{"compound": "Sr2ZrMnO6", "space_group": "P4/mmm", "method": "PW91", "remark": "not the ground state; doubtful", "density of states within about 0.2 eV of the Fermi level [states/eV per atom]": 0.204, "spin polarisation near the Fermi level [%]": 56.88}
{"compound": "P2 W1", "space_group": "#12", "system": "at p = 3 GPa", "method": "DFT-r2SCAN", "density of states within about 0.2 eV of the Fermi level [states/eV per atom]": 0.256}
{"compound": "Ge1 Ir1 Pd1 Si1", "space_group": "#31", "method": "DFT-r2SCAN", "density of states within about 0.2 eV of the Fermi level [states/eV per atom]": 0.164}
{"compound": "Ni3Zn2Ga", "space_group": "P4/mmm", "method": "DFT-PBE", "density of states within about 0.2 eV of the Fermi level [states/eV per atom]": 0.519}
{"compound": "In1 O3 W1", "space_group": "#221", "system": "-1.5% [001] uniaxial strain", "method": "LAK", "remark": "doubtful", "density of states within about 0.2 eV of the Fermi level [states/eV per atom]": 0.238}
{"compound": "Fe4PtNi3", "space_group": "Cmmm", "system": "+2% uniaxial strain along [010], other dimensions held", "method": "DFT-PBE", "density of states within about 0.2 eV of the Fermi level [states/eV per atom]": 0.639, "spin polarisation near the Fermi level [%]": -47.41, "largest spin moment on one atom [μB]": 2.745, "energy relative to the unstrained cell [meV/atom]": 4.327, "uniaxial stress, positive in tension [GPa]": 5.593}
{"compound": "Ca1 Ge1 In1", "space_group": "#189", "method": "DFT-r2SCAN", "remark": "doubtful", "density of states within about 0.2 eV of the Fermi level [states/eV per atom]": 0.302}
{"compound": "Ag3 Cu3 Sb1 Sn1", "space_group": "#25", "method": "DFT-PBEsol", "density of states within about 0.2 eV of the Fermi level [states/eV per atom]": 0.218}
{"compound": "C1 Ge3", "space_group": "#156", "system": "(0001) plane strained biaxially by +1.6%", "method": "DFT (LDA)", "density of states within about 0.2 eV of the Fermi level [states/eV per atom]": 0.183}
{"compound": "BaTaO3", "space_group": "Pm-3m", "system": "-1% biaxial strain in the (001) plane", "method": "DFT-PBE", "density of states within about 0.2 eV of the Fermi level [states/eV per atom]": 0.228}
{"compound": "Ge1 Sb1 Sn2", "space_group": "#8", "method": "PBE+D3", "density of states within about 0.2 eV of the Fermi level [states/eV per atom]": 0.478, "mean Fermi velocity [10⁵ m/s]": 8.953, "shear modulus (Hill average) [GPa]": 20.59, "Young's modulus (Hill average) [GPa]": 54.63, "Poisson's ratio (Hill average)": 0.327, "longitudinal speed of sound in a polycrystal [km/s]": 3.432}
{"compound": "Hg2 Si2 Sr1", "space_group": "#44", "system": "(001) biaxial strain, ε∥ = +2.4%, ε⊥ = 0", "method": "DFT-PBEsol", "density of states within about 0.2 eV of the Fermi level [states/eV per atom]": 0.335}